Simulation summary

According to MACE-MPA-0 (machine-learned potential), the CaC2-type LaC$_2$ (100) surface (film 7.8 angstroms in thickness) has a surface energy of 1.12 J/m².
At the MACE-MPA-0 (machine-learned potential) level, the Ta$_2$VC$_3$ (001) surface (Immm, #71) (film 4.7 angstroms in thickness) shows a surface energy of 2.90 J/m².
According to PET-MAD-S 1.6 (machine-learned potential), the ScInN$_2$ (110) surface (P4/mmm, #123) (film 6.8 angstroms in thickness) has a surface energy of 1.13 J/m².
At the MACE-MPA-0 (machine-learned potential) level, the Zr$_2$Ni (101) surface (I4/mcm, #140) (film 6.0 angstroms in thickness) shows a surface energy of 1.71 J/m².
At the DFT-PBEsol level, the MoSi$_2$C$_3$ (010) surface (Imm2, #44) (film 9.6 angstroms in thickness) shows a surface energy of 1.73 J/m².
According to Stillinger-Weber (force field), the (010) surface of Cd4SSeTe2 (Cm) (11.0 Å film) has a surface energy of 0.65 J/m².
At the r²SCAN+D3(BJ) level, the (11-20) surface of BaAgBi (P63/mmc) (9.8 Å film) shows a surface energy of 0.80 J/m².
According to SevenNet-0 (machine-learned potential), the WGeSi (100) surface (I4mm, #107) (film 4.9 angstroms in thickness) has a surface energy of 1.45 J/m².
At the optB88-vdW level, the AuCuSn$_2$ (10$\bar{1}$0) surface (P$\bar{3}$m1, #164) (film 14.7 angstroms in thickness) (remark: doubtful: it includes the strain energy of another functional's geometry) shows a surface energy of 0.93 J/m².
At the PBEsol+D3(BJ) level, the Te$_2$GeO$_6$ (010) surface (P2$_1$/c, #14) (film 10.3 angstroms in thickness) (remark: doubtful: it includes the strain energy of another functional's geometry) shows a surface energy of 0.96 J/m².
At the PET-OMat-S (machine-learned potential) level, the FeNiB$_2$ (010) surface (P2$_1$/m, #11) (film 9.0 angstroms in thickness) shows a surface energy of 2.81 J/m².
At the DFT (r2SCAN) level, the RuNiAl$_2$ (110) surface (P4/mmm, #123) (film 10.5 angstroms in thickness) shows a surface energy of 2.15 J/m².